Computed values

| crystal | space group | system | functional | lowest ω_opt(Γ) (< 0 if imaginary) [cm⁻¹] |
|---|---|---|---|---|
| AlSn | P63/mmc | - | WC | 97.48 |
| AgAlTe2 | P-3m1 | +3% biaxial strain in the (0001) plane | PBEsol | 62.59 |